1. Ag2ZnSiSTe3 in Cm, on the lattice of Ag2CdSiSTe3: r2SCAN+SOC calculated band gap 0.4 eV
2. Ta₃Sb in Pm3̄m, no. 221: HISS (remark: doubtful) density of states within about 0.2 eV of the Fermi level 0.167 states/eV per atom, mean Fermi velocity 4.838 10⁵ m/s
3. half-Heusler NbIrGe in F-43m, +1.5% uniaxial strain along [111]: PBEsol on HSE06 bands + SOC electron mobility at 300 K (mean over directions) 681.2 cm²/(V s), electron mobility at 300 K (along the stress) 697.1 cm²/(V s), electron mobility at 300 K (across the stress, on average) 673.2 cm²/(V s), hole mobility at 300 K (mean over directions) 129.0 cm²/(V s), hole mobility at 300 K (along the stress) 105.1 cm²/(V s), hole mobility at 300 K (across the stress, on average) 140.9 cm²/(V s)
4. Li₂ZnSc₂Se₄S in Cm, no. 8: PBEsol volume 24 Å³ per atom